[PET-OMat-S (machine-learned potential)] low quartz (silicon dioxide), ε_biax = -1% in the (0001) plane: energy difference ΔE with respect to the unstrained lattice = 0.793 meV atom⁻¹, average in-plane stress (σ_xx + σ_yy)/2 (tensile > 0) = -0.987 GPa
[PBE+D2] Mo2S2SeTe (P3m1), uniaxial [0001] strain of -1%: energy difference ΔE with respect to the unstrained lattice = 0.220 meV atom⁻¹, applied uniaxial stress (σ > 0 for tension) = -0.633 GPa
[PBE] NiAl2In (P2/m), ε_biax = +2.4% in the (001) plane (remark: doubtful): energy difference ΔE with respect to the unstrained lattice = 7.743 meV atom⁻¹
[PET-OMAD-S+D3(BJ) (machine-learned potential)] InGaSSe, ultrathin sheet, -1% in-plane biaxial strain: energy difference ΔE with respect to the unstrained lattice = 1.693 meV atom⁻¹, mean in-plane 2D stress (positive = tensile) = -0.913 N/m